First-principles data

Ba2Sr2Bi2O (space group I4/mmm) by r2SCAN+rVV10 → O 2p PDOS per atom integrated over occupied states 5.4, occupied O 2p band centre relative to the VBM -3.05 eV
hexagonal Mn4AuAlC2 (space group P-6m2, no. 187) by r²SCAN → C 2p PDOS per atom integrated over occupied states 3.4, centre of gravity of the occupied C 2p states with respect to the Fermi energy -5.41 eV
triclinic C15H15N3O5Zn (space group P-1, no. 2) by r2SCAN+rVV10 → C 2p PDOS per atom integrated over occupied states 2.6, occupied C 2p band centre relative to the VBM -5.01 eV, O 2p PDOS per atom integrated over occupied states 4.8, occupied O 2p band centre relative to the VBM -2.96 eV
hexagonal Rb6VP4 (space group P6_3mc, no. 186) by r2SCAN+rVV10 → Rb 4p PDOS per atom integrated over occupied states 6.0, centre of gravity of the occupied Rb 4p states with respect to the Fermi energy -11.95 eV, V 3d PDOS per atom integrated over occupied states 3.8, centre of gravity of the occupied V 3d states with respect to the Fermi energy -1.64 eV, P 3p PDOS per atom integrated over occupied states 4.3, centre of gravity of the occupied P 3p states with respect to the Fermi energy -1.30 eV
K3Pu2HfSe6 (space group C2/m) by r2SCAN+rVV10 → Se 4p PDOS per atom integrated over occupied states 4.7, centre of gravity of the occupied Se 4p states with respect to the Fermi energy -3.73 eV
monoclinic C6H4N6O8Pb3 (space group C2/c, no. 15) by r2SCAN+rVV10 → O 2p PDOS per atom integrated over occupied states 4.8, occupied O 2p band centre relative to the VBM -3.30 eV, N 2p PDOS per atom integrated over occupied states 3.9, occupied N 2p band centre relative to the VBM -4.84 eV, H 1s PDOS per atom integrated over occupied states 0.4, occupied H 1s band centre relative to the VBM -7.31 eV
monoclinic Sr2Ni2Ga3 (space group C2/m, no. 12) by r²SCAN → Ni 3d PDOS per atom integrated over occupied states 8.9, centre of gravity of the occupied Ni 3d states with respect to the Fermi energy -1.77 eV, Ga 4s PDOS per atom integrated over occupied states 1.3, centre of gravity of the occupied Ga 4s states with respect to the Fermi energy -6.47 eV, Ga 4p PDOS per atom integrated over occupied states 2.6, centre of gravity of the occupied Ga 4p states with respect to the Fermi energy -2.74 eV
rhombohedral Sc2BiSe (space group R-3m, no. 166) by r²SCAN → Sc 3d PDOS per atom integrated over occupied states 1.9, centre of gravity of the occupied Sc 3d states with respect to the Fermi energy -2.72 eV, Bi 6s PDOS per atom integrated over occupied states 1.7, centre of gravity of the occupied Bi 6s states with respect to the Fermi energy -11.40 eV, Bi 6p PDOS per atom integrated over occupied states 4.0, centre of gravity of the occupied Bi 6p states with respect to the Fermi energy -2.80 eV
monoclinic FrLi3S2 (space group C2/m, no. 12) by r²SCAN → S 3p PDOS per atom integrated over occupied states 5.4, occupied S 3p band centre relative to the VBM -1.12 eV
tetragonal NiRh3 (space group I4/mmm, no. 139) by r²SCAN → Ni 3d PDOS per atom integrated over occupied states 8.7, centre of gravity of the occupied Ni 3d states with respect to the Fermi energy -2.16 eV, Rh 4d PDOS per atom integrated over occupied states 8.2, centre of gravity of the occupied Rh 4d states with respect to the Fermi energy -3.09 eV
tetragonal La2NiPd3Ga4 (space group P-4m2, no. 115) by r²SCAN → La 5d PDOS per atom integrated over occupied states 2.0, centre of gravity of the occupied La 5d states with respect to the Fermi energy -2.52 eV, La 4f PDOS per atom integrated over occupied states 0.2, centre of gravity of the occupied La 4f states with respect to the Fermi energy -1.83 eV, Ni 3d PDOS per atom integrated over occupied states 8.9, centre of gravity of the occupied Ni 3d states with respect to the Fermi energy -1.68 eV
triclinic C20H18Fe3N4O18 (space group P-1, no. 2) by r2SCAN+rVV10 → C 2p PDOS per atom integrated over occupied states 2.2, occupied C 2p band centre relative to the VBM -7.06 eV, O 2p PDOS per atom integrated over occupied states 4.8, occupied O 2p band centre relative to the VBM -6.11 eV
trigonal Sr4Rh2HfO9 (space group P321, no. 150) by r²SCAN → Rh 4d PDOS per atom integrated over occupied states 7.3, occupied Rh 4d band centre relative to the VBM -2.60 eV, Hf 5d PDOS per atom integrated over occupied states 1.8, occupied Hf 5d band centre relative to the VBM -4.26 eV, O 2p PDOS per atom integrated over occupied states 5.1, occupied O 2p band centre relative to the VBM -3.53 eV
tetragonal RhCuGe (space group P4/nmm, no. 129) by r²SCAN → Rh 4d PDOS per atom integrated over occupied states 8.5, centre of gravity of the occupied Rh 4d states with respect to the Fermi energy -2.90 eV, Cu 3d PDOS per atom integrated over occupied states 9.7, centre of gravity of the occupied Cu 3d states with respect to the Fermi energy -3.89 eV, Ge 4s PDOS per atom integrated over occupied states 1.4, centre of gravity of the occupied Ge 4s states with respect to the Fermi energy -10.06 eV
Ca3Pd8In (space group R3m) by r²SCAN → Pd 4d PDOS per atom integrated over occupied states 9.4, centre of gravity of the occupied Pd 4d states with respect to the Fermi energy -2.74 eV, In 5s PDOS per atom integrated over occupied states 1.5, centre of gravity of the occupied In 5s states with respect to the Fermi energy -5.00 eV, In 5p PDOS per atom integrated over occupied states 2.0, centre of gravity of the occupied In 5p states with respect to the Fermi energy -3.23 eV
monoclinic La2IrCu2 (space group C2/m, no. 12) by r²SCAN → La 5d PDOS per atom integrated over occupied states 2.2, centre of gravity of the occupied La 5d states with respect to the Fermi energy -2.31 eV, La 4f PDOS per atom integrated over occupied states 0.2, centre of gravity of the occupied La 4f states with respect to the Fermi energy -1.98 eV, Ir 5d PDOS per atom integrated over occupied states 8.1, centre of gravity of the occupied Ir 5d states with respect to the Fermi energy -2.48 eV
AmMoN3 (space group C2/c) by r²SCAN → Am 6d PDOS per atom integrated over occupied states 1.3, centre of gravity of the occupied Am 6d states with respect to the Fermi energy -3.90 eV, Am 5f PDOS per atom integrated over occupied states 6.3, centre of gravity of the occupied Am 5f states with respect to the Fermi energy -0.97 eV, Mo 4d PDOS per atom integrated over occupied states 3.8, centre of gravity of the occupied Mo 4d states with respect to the Fermi energy -4.95 eV
trigonal Ba3NiSb2O9 (space group P-3m1, no. 164) by r2SCAN+U → Ba 5p PDOS per atom integrated over occupied states 5.9, occupied Ba 5p band centre relative to the VBM -10.15 eV, Ni 3d PDOS per atom integrated over occupied states 8.2, occupied Ni 3d band centre relative to the VBM -2.60 eV, Sb 5s PDOS per atom integrated over occupied states 0.7, occupied Sb 5s band centre relative to the VBM -8.07 eV
monoclinic Ge2AsTe4 (space group C2/m, no. 12) by r2SCAN+rVV10 → As 4p PDOS per atom integrated over occupied states 3.0, centre of gravity of the occupied As 4p states with respect to the Fermi energy -4.19 eV, Te 5s PDOS per atom integrated over occupied states 1.8, centre of gravity of the occupied Te 5s states with respect to the Fermi energy -11.12 eV, Te 5p PDOS per atom integrated over occupied states 4.1, centre of gravity of the occupied Te 5p states with respect to the Fermi energy -2.74 eV
Ag3ZnIn (space group P-1) by r²SCAN → In 5p PDOS per atom integrated over occupied states 2.8, centre of gravity of the occupied In 5p states with respect to the Fermi energy -3.43 eV
tetragonal CoNi6Al (space group P4/mmm, no. 123) by r²SCAN → Co 3d PDOS per atom integrated over occupied states 7.7, centre of gravity of the occupied Co 3d states with respect to the Fermi energy -3.02 eV, Ni 3d PDOS per atom integrated over occupied states 8.8, centre of gravity of the occupied Ni 3d states with respect to the Fermi energy -2.31 eV, Al 3p PDOS per atom integrated over occupied states 2.5, centre of gravity of the occupied Al 3p states with respect to the Fermi energy -4.43 eV
CuS2 (space group R-3m) by r²SCAN → Cu 3d PDOS per atom integrated over occupied states 9.6, centre of gravity of the occupied Cu 3d states with respect to the Fermi energy -2.79 eV, S 3p PDOS per atom integrated over occupied states 4.4, centre of gravity of the occupied S 3p states with respect to the Fermi energy -4.51 eV
monoclinic nickel tungstate (space group P2_1/c, no. 14) by r2SCAN+U → Ni 3d PDOS per atom integrated over occupied states 8.2, occupied Ni 3d band centre relative to the VBM -2.59 eV, W 5d PDOS per atom integrated over occupied states 3.0, occupied W 5d band centre relative to the VBM -4.92 eV, O 2p PDOS per atom integrated over occupied states 4.9, occupied O 2p band centre relative to the VBM -3.28 eV
YFe4Ga (space group F-43m) by r²SCAN → Ga 4p PDOS per atom integrated over occupied states 2.6, centre of gravity of the occupied Ga 4p states with respect to the Fermi energy -2.99 eV
monoclinic MnO(SeO4) (space group C2/c, no. 15) by r2SCAN+U → Mn 3d PDOS per atom integrated over occupied states 4.8, occupied Mn 3d band centre relative to the VBM -4.14 eV, Se 4p PDOS per atom integrated over occupied states 1.4, occupied Se 4p band centre relative to the VBM -7.00 eV, O 2p PDOS per atom integrated over occupied states 4.8, occupied O 2p band centre relative to the VBM -3.56 eV
monoclinic Ba3Au4Sn2 (space group C2/m, no. 12) by r²SCAN → Ba 5p PDOS per atom integrated over occupied states 6.0, centre of gravity of the occupied Ba 5p states with respect to the Fermi energy -13.70 eV, Au 5d PDOS per atom integrated over occupied states 9.8, centre of gravity of the occupied Au 5d states with respect to the Fermi energy -4.31 eV, Sn 5s PDOS per atom integrated over occupied states 1.7, centre of gravity of the occupied Sn 5s states with respect to the Fermi energy -7.01 eV
Rb2Li2GeO4 (space group P-1) by r²SCAN → O 2p PDOS per atom integrated over occupied states 5.2, occupied O 2p band centre relative to the VBM -1.39 eV
orthorhombic RbCdRhF6 (space group Imma, no. 74) by r²SCAN → Rb 4p PDOS per atom integrated over occupied states 6.0, occupied Rb 4p band centre relative to the VBM -9.67 eV, Cd 4d PDOS per atom integrated over occupied states 9.9, occupied Cd 4d band centre relative to the VBM -6.59 eV, Rh 4d PDOS per atom integrated over occupied states 7.0, occupied Rh 4d band centre relative to the VBM -1.94 eV
orthorhombic Pd14AgGe (space group Amm2, no. 38) by r²SCAN → Ge 4p PDOS per atom integrated over occupied states 2.6, centre of gravity of the occupied Ge 4p states with respect to the Fermi energy -4.32 eV
tetragonal PbCrF4 (space group I4/mcm, no. 140) by r2SCAN+U → F 2p PDOS per atom integrated over occupied states 5.6, occupied F 2p band centre relative to the VBM -5.09 eV
monoclinic Zr2NiAs (space group P2_1/m, no. 11) by r²SCAN → Zr 4d PDOS per atom integrated over occupied states 3.1, centre of gravity of the occupied Zr 4d states with respect to the Fermi energy -2.12 eV, Ni 3d PDOS per atom integrated over occupied states 8.8, centre of gravity of the occupied Ni 3d states with respect to the Fermi energy -2.32 eV, As 4s PDOS per atom integrated over occupied states 1.5, centre of gravity of the occupied As 4s states with respect to the Fermi energy -12.07 eV
Sc3Ni4Ge2Si2 (space group Immm) by r²SCAN → Sc 3d PDOS per atom integrated over occupied states 1.9, centre of gravity of the occupied Sc 3d states with respect to the Fermi energy -2.30 eV, Ni 3d PDOS per atom integrated over occupied states 8.9, centre of gravity of the occupied Ni 3d states with respect to the Fermi energy -2.19 eV, Ge 4s PDOS per atom integrated over occupied states 1.4, centre of gravity of the occupied Ge 4s states with respect to the Fermi energy -9.53 eV